Computed values

At the r2SCAN+rVV10 level, Tl4BrCl3 [Pmmm] shows a field gradient Vzz (Br) of -1.09 ×10²¹ V/m², a field gradient's asymmetry (Br) of 0.15, a quadrupole coupling size (Br) of 8.16 MHz and a highest NQR line (Br) of 4.09 MHz.